First-principles data

DFT (PBEsol) run on InGa2SbAs2 [P3m1, no. 156] finished: E_f = -0.1 eV atom⁻¹
RPBE run on TiZrSi2O8 [I-4m2] (remark: doubtful: it includes the strain energy of another functional's geometry) finished: E_f = -2.7 eV atom⁻¹
r2SCAN meta-GGA run on Pt2InBi [Pmn21] (remark: doubtful: it includes the strain energy of another functional's geometry) finished: E_f = -0.3 eV atom⁻¹
r2SCAN meta-GGA run on ZnSnSi2O6 [C2/c, no. 15] finished: E_f = -2.4 eV atom⁻¹
rev-vdW-DF2 run on Pd4SnTe5Se5 [P3m1, no. 156] finished: E_f = -0.3 eV atom⁻¹
PBEsol+D3(BJ) run on Ga2Tl2SSe3 [P3m1, no. 156] (remark: doubtful: it includes the strain energy of another functional's geometry) finished: E_f = -0.3 eV atom⁻¹
DFT (PBE) run on Ni2CoFe [P-3m1, no. 164] finished: E_f = 0.0 eV atom⁻¹
MACE-MPA-0 (machine-learned potential) run on CaCu5-type Cu5La [P6/mmm, no. 191] finished: E_f = -0.2 eV atom⁻¹; vs experimental value: formation enthalpy -75.7 kJ/mol (298 K)